Calculated properties

PBEsol gives Bi2Mg4RbSb in P4/mmm an elastic Debye temperature of 169.9 K.
PBEsol gives AuZn in P-6m2 (remark: doubtful) a mean Fermi velocity of 9.806 10⁵ m/s.